transition-state theory on HSE06-D3(BJ)//r2SCAN+rVV10 predicts that the reaction O-H* + O-B(OiPr)2* → (O)2B(OiPr)* + iPrOH (later ligand exchange; following O-H* + B(OiPr)3 → O-B(OiPr)2* + iPrOH; the grafted B is bonded to one O of the surface) on OH-functionalized amorphous SiO2 (4.1 groups/nm²) (1.45 nm² cell) (remark: r2SCAN+rVV10 missed its lab check on barriers; one patch of a glass that a learned potential made; the products lie above the transition state) has a log10 of the first-order rate constant for barrier crossing in 1/s at 100 °C of 0.7, a log10 of the first-order rate constant for barrier crossing in 1/s at 200 °C of 3.1, a log10 of the first-order rate constant for barrier crossing in 1/s at 300 °C of 4.7 and a log10 of the first-order rate constant for barrier crossing in 1/s at 400 °C of 5.8.